DFT results

* Au2Ca2GaMg3 (Cm, No. 8): r2SCAN K0 50 GPa